formula, symmetry, case, method, remark, result
amorphous Ta2O5 surface with an OH density of 4.7 nm⁻², -, "methoxo(methyl)bis(methylcyclopentadienyl)hafnium adsorbed, lateral cell area: 1.27 nm²", r2SCAN+rVV10, one patch of a glass that a learned potential made; the adsorbed molecule has a nearly broken bond; the slab has a lower form, "adsorption-induced dipole moment per cell, positive if its positive end points away from the surface 0.12 e Å; zero-point energy (ZPE) contribution to the adsorption energy 0.16 eV; harmonic-limit adsorption entropy at 250 °C, 1 bar -266 J/(mol K)"
β-silicon nitride, -, "Sn_Si, charge -1, spin 1/2, about Cs symmetry, nucleus: N with 2 Si at 1.67 to 1.69 Å and 1 Sn at 2.05 Å, 2.05 Å from the atom with the most spin, mean of 2 alike", DD-PBE0 on HSE06 geometries, this charge is never the stable one, a_iso(¹⁴N) 50.1 MHz; b(¹⁴N) in A∥ = a + 2b 5.72 MHz; e²Qq/h (¹⁴N) -1.90 MHz; spin-up minus spin-down electron count in the atom's Voronoi cell 0.124 electrons
the gas-phase reaction As(SiH3)3 → As(SiH3)2 + SiH3, -, -, a collision-limit estimate on ωB97M(2)//PBE0-D3(BJ), not checked against measurements, log10 of an upper bound on the high-pressure rate constant in s⁻¹ at 200 °C -13.1; log10 of an upper bound on the high-pressure rate constant in s⁻¹ at 300 °C -7.5; log10 of an upper bound on the high-pressure rate constant in s⁻¹ at 400 °C -3.6
sulfur–nickel neutral-atom pair in isolation, -, "zero of energy at infinitely separated atoms, lowest electronic state obtained", scalar-relativistic ωB97M-V, not checked against measurements, interatomic potential energy U(r) at r = 0.2 Å 8531.9 eV; interatomic potential energy U(r) at r = 0.25 Å 5340.5 eV; interatomic potential energy U(r) at r = 0.3 Å 3488.8 eV; interatomic potential energy U(r) at r = 0.35 Å 2346.0 eV; interatomic potential energy U(r) at r = 0.4 Å 1623.0 eV; interatomic potential energy U(r) at r = 0.45 Å 1161.2 eV
vacant Ga site holding 3 added H near the interface between amorphous HfO2 and the amorphous InGa3Zn2O8 beneath it, -, distance from interface 1 into the amorphous InGa3Zn2O8: 3.0 Å, HISS, one site in one model; includes a wider rearrangement of the stack; not checked against measurements, "E_b relative to 3 free H atoms (positive if bound), at fixed charge q = 0 12.42 eV; passivation energy gain relative to 3 free H atoms (positive = bound), for a midgap Fermi level in a-InGa3Zn2O8 13.03 eV; energy released on binding 3 free H atoms, for E_F = E_CBM of amorphous InGa3Zn2O8 9.03 eV"
monoclinic IGZO, P2/m, "N_O, Ga and Zn ordered in rows, charge 0, spin 1/2, on the O site with 2 Ga and 2 Zn at a mean 2.03 Å, about Cs symmetry, nucleus: Zn with 1 N at 1.98 Å and 3 O at 1.98 to 2.00 Å, 1.98 Å from the atom with the most spin", PBEsol on HSE06 geometries, -, zinc-67 nuclear quadrupole coupling constant (NQCC) -11.9 MHz; spin-up minus spin-down electron count in the atom's Voronoi cell 0.013 electrons
cubic tantalum, Im-3m, off-center C on the Ta site, r²SCAN, not checked against measurements, formation energy relative to the most stable C site 3.14 eV
the reaction Ni(CH2CHCH2)(Cp)* → Ni(CH2CHCH2)* + (Cp)* on Si-terminated NiSi2(111), -, -, harmonic transition-state theory on rev-vdW-DF2, this method missed its lab check on barriers; DFT didn't follow the whole path, "log10 of the forward rate coefficient in s⁻¹ at 200 °C 8.6; log10 of the forward rate coefficient in s⁻¹ at 300 °C 9.4; log10 of the forward rate coefficient in s⁻¹ at 400 °C 10.0; lg(k_rev/s⁻¹) at 300 °C, site-normalised, unit coverages -2.2; log₁₀ of the surface reaction probability per collision from the gas phase at 300 °C 0.0"
chd adsorbed on Si-terminated Mo5Si3(110), -, "chd: 1,3-cyclohexadiene", optB88-vdW//rev-vdW-DF2, the same calculation in rev-vdW-DF2 missed its lab check on binding energies, harmonic Gibbs free energy of adsorption at 10 Pa and 200 °C -0.34 eV; harmonic Gibbs free energy of adsorption at 10 Pa and 300 °C -0.05 eV; harmonic Gibbs free energy of adsorption at 10 Pa and 400 °C 0.24 eV
"amorphous multicomponent oxide with In, Ga and Zn cations in a mole ratio of 1:3:2", -, "O atom (bonded to 1 In and 2 Ga; 3.38 Å from the defect) at an O vacancy (charge +2; the missing O was bonded to 2 In, 1 Ga and 1 Zn; nearest metals Ga at 2.1 Å, In at 2.3 Å, Zn at 2.5 Å, In at 2.7 Å and Ga at 3.6 Å)", LAK on r2SCAN geometries, such values missed their lab check; a learned potential made the glass; includes a lasting rearrangement of the glass, ¹⁷O C_Q 4.11 MHz
the gas-phase dissociative electron attachment e⁻ + MoSCl → MoCl⁻ + S, -, -, ωB97M-V//ωB97X-D3(BJ), not checked against measurements; a ground state's spin is unsure, thermochemical onset at 0 K 3.13 eV
the fourth transition state in the aqueous cleavage of the Ge-O bond of GeCl3-OGeH3 (a cluster model of GeO2) by OH⁻, -, "3 further explicit waters, etchant at 1 mol/L, associative path; at this point: Ge-O breaks", B3LYP-D4/C-PCM, -, Ge–O distance to the leaving group 2.668 Å; unsigned wavenumber of the imaginary mode 75 cm⁻¹
"clean Si(001)-2×1, with one Sn atom in the nearest like top site that isn't bonded to the site", -, "reaction SiH4(g) → SiH3* + H* (dissociative adsorption) at the two atoms of one dimer (bare Si and bare Si), 2.36 nm² cell", HSE06-D3(BJ)//r2SCAN+rVV10, r2SCAN+rVV10 missed its lab check on barriers, forward reaction barrier from the adsorbed state 0.27 eV; apparent activation energy (TS relative to the separated reactants) -0.20 eV; reverse reaction barrier 2.07 eV; max(E_j − E_i) over all states i and later states j of the reaction path 0.27 eV
gas-phase dissociative electron attachment e⁻ + HfCl4(NMe3) → HfCl3(NMe3) + Cl⁻, -, -, B2GP-PLYP-D3(BJ)//ωB97X-D3(BJ), not checked against measurements, thermochemical onset at 0 K 1.68 eV
rutile TiO2 with 1 Al for Ti and 1 interstitial H in 8 formula units, -, "lowest arrangement found, (001) film at -2% biaxial strain, space group P1, the ideal rutile cell's axes a ≤ b", GGA-PBEsol, the same calculation in PBEsol on the r2SCAN+rVV10 structure missed its lab check, a-axis high-frequency permittivity ε_∞ 6.57; ion-clamped dielectric constant along b 6.66; high-frequency relative permittivity parallel to the c axis 7.48
"amorphous multicomponent oxide with In, Ga and Zn cations in a mole ratio of 2:1:1", -, "Ga atom (neighbours O at 1.78, 1.80 and 1.85 Å; nearest metal In at 3.04 Å; 2.18 Å from the defect) at an O vacancy (charge +1; the missing O was bonded to 3 In and 1 Ga; nearest metals In at 1.9 Å, Ga at 2.2 Å, In at 2.7 Å, In at 3.4 Å and In at 3.6 Å)", LAK on r2SCAN geometries, a learned potential made the glass; this form is never the stable one in HSE06, local s spin magnetization inside the PAW sphere 0.029 electrons; p contribution to the atom's net spin in its projector augmented-wave (PAW) sphere 0.054 electrons; l = 2 spin population in the atom's PAW augmentation sphere 0.015 electrons
"amorphous multicomponent oxide with In, Ga and Zn cations in a mole ratio of 2:2:1", -, "O atom (bonded to 3 Ga; 2.12 Å from the defect) at interstitial H (charge +1; as a hydroxyl; nearest metals Ga at 2.4 Å, In at 2.5 Å, Ga at 2.5 Å, Zn at 2.6 Å and Ga at 2.9 Å)", HSE06 on r2SCAN geometries, such values missed their lab check; a learned potential made the glass, ¹⁷O C_Q 5.72 MHz
a shorted capacitor of tetragonal (P4mm) PbTiO3 (001) between SrO-ended SrNbO3(001) electrodes, -, "17 cation planes thick, ending in TiO2, cubic perovskite SrNbO3 strained to fit the film, abrupt single-domain model", r2SCAN+rVV10, "this method missed its lab check; sensitive to the k-mesh; carriers spilled into the film in r2SCAN+rVV10, so barriers and fields reflect a pinned band edge, not the interface; includes any change in the interface's bonding", "change in electron barrier height on polarisation reversal (pointing away from the electrode minus towards it) 0.51 eV; Φ_n(P away from electrode) − Φ_n(P toward electrode), scaled to a thick film 0.62 eV; effective interfacial screening length 0.030 Å"
GaF3 (01-12) with one GaF3 unit added, -, "reaction Ga(acac)2* + F* + Hacac(g) → Ga(acac)3* + HF(g) at the added Ga atom (originally bonded to 6 F), lateral cell area of 2.01 nm²", ωB97M-V//r2SCAN+rVV10, not checked against measurements; a state may be metastable; crowded by its periodic images, reaction energy for uptake of the ligand 0.33 eV
cubic hafnium nitride, Fm-3m, interstitial Ru (Ru_i) diffusion, r²SCAN, -, "net atomic charge of Ru from Bader analysis, lowest-energy state -1.43 e; magnetic moment of Ru in the lowest-energy state 0.0 μ_B; ground-state relaxation volume 26.1 Å3; minimum Ru-N distance in the ground state 1.95 Å; minimum Ru-Hf distance in the ground state 2.36 Å"
CH3N(C)CH2CHNC on the mixed aluminum/cobalt-terminated CoAl (110) surface, -, -, rev-vdW-DF2, this method missed its lab check, E_f [CH4(g)/NH3(g)/H2(g) reference] 5.60 eV
amorphous HfO2 surface with an OH density of 6.7 nm⁻², -, "reaction O-H* + HfCl4 → O-HfCl3* + HCl at a full inhibitor layer of acetic acid (bound by AcOH + OH* → C2H3O2* + H2O; 6.7 per nm²), less one molecule per cell,, A = 1.19 nm², P = 10 Pa", transition-state theory on HSE06-D3(BJ)//r2SCAN+rVV10, "not checked against measurements; from a constrained structure, not a true saddle; one patch of a glass that a learned potential made; with estimated vibrations", "base-10 logarithm of the per-site net rate in s⁻¹ at 150 °C, assuming no competing reactions -7.9; base-10 logarithm of the per-site net rate in s⁻¹ at 250 °C, assuming no competing reactions -3.9; base-10 logarithm of the per-site net rate in s⁻¹ at 350 °C, assuming no competing reactions -1.4"
C2H6 adsorbed on δ-Ni2Si(100) (b < a < c setting) with Ni termination, -, -, detailed balance with unit sticking on rev-vdW-DF2, this method missed its lab check on binding energies, log10 of the rate constant for desorption in s⁻¹ at 200 °C 11.1; log10 of the rate constant for desorption in s⁻¹ at 300 °C 11.6; log10 of the rate constant for desorption in s⁻¹ at 400 °C 12.0
surface reaction CH3N(CH2)NH2_ads → CH2N(CH2)NH2_ads + H_ads on single-crystal Ir(111), -, -, harmonic transition-state theory on r2SCAN+rVV10//rev-vdW-DF2, the same calculation in rev-vdW-DF2 missed its lab check on barriers, "log10 of the forward rate coefficient in s⁻¹ at 200 °C 6.5; log10 of the forward rate coefficient in s⁻¹ at 300 °C 7.7; log10 of the forward rate coefficient in s⁻¹ at 400 °C 8.5; lg(k_rev/s⁻¹) at 300 °C, site-normalised, unit coverages 4.4"